Simulation summary

crystal	space group	system	functional	remark	result
CaAu6Si2	P4/mmm	Cu_Au (14-fold site), 1/24 substitution	DFT-PBEsol	doubtful	substitution energy E_sub 0.2 eV
rhombohedral BiFeO3	R3c	Ta substituting for Fe, 1 in 6	SCAN	doubtful: it includes the strain energy of another functional's geometry	substitution energy E_sub -2.8 eV
CaZn2AlSi	Imm2	(100) surface, 12.0 Å film	DFT-HSE06	-	N(E) within ~0.2 eV of EF 0.300 states/eV per atom
La3Ni4Si2	C2/m	-	DFT-r2SCAN	-	lattice parameter a 11.32 Å; lattice parameter b 4.049 Å; lattice constant c 8.338 Å; theoretical density 6.645 g cm⁻³; average nearest-neighbor distance 2.527 Å; lattice parameter β (conventional cell) 112.2 degrees
MgRuRhSi	F-43m	(110) surface, 12.6 Å film	DFT-r2SCAN	doubtful	N(E) within ~0.2 eV of EF 0.475 states/eV per atom
Re3PtFe4	Fmm2	-	DFT-PBEsol	-	N(E) within ~0.4 eV of EF 0.984 states/eV per atom; enthalpy of mixing ΔH_mix from the Pmma end members ReFe and PtFe 32.60 meV atom⁻¹
La2Ir3CuP4	P-4m2	neutral La vacancy, 30-atom cell, from the pure elements	rev-vdW-DF2	doubtful: it includes the strain energy of another functional's geometry	formation energy 5.0 eV
YHfZn2	P4/mmm	Hg_Zn, 1/16 substitution	r²SCAN+rVV10	-	substitution energy E_sub 0.1 eV
MgSnSi2O6	C2/c	(001) face, t_film = 10.3 Å	HISS	-	calculated smallest direct gap 4.338 eV
MgHgZn2S4	R3m	Cl_S (next to 1 Hg and 3 Mg), 1/16 substitution	DFT-HSE06	-	calculated largest energy gap near the Fermi level 1.557 eV; calculated energy separation between the highest filled and lowest empty states 0.000 eV
Cu3ScIn2O6	C2/m	-	DFT-HSE06	-	Debye temperature from elastic constants 380.9 K
LuCuO3	R-3c	-	LDA+U	-	volume 10 Å3/atom